First-principles data

Compound	Space group	Functional	Result
BaMg2Ag3	#63	r2SCAN meta-GGA	ρλ along the worst axis 28.0 ×10⁻¹⁶ Ω m²
SrCaIrO6	#163	r2SCAN meta-GGA	modulus of the calcium nuclear quadrupole coupling e²Qq/h 1.65 MHz; highest zero-field quadrupole resonance frequency of the Ca nuclei 0.354 MHz; V_zz(O) 4.85 ×10²¹ V/m²; (V_xx − V_yy)/V_zz at the O site 0.52; modulus of the oxygen nuclear quadrupole coupling e²Qq/h 3.00 MHz; highest zero-field quadrupole resonance frequency of the O nuclei 0.858 MHz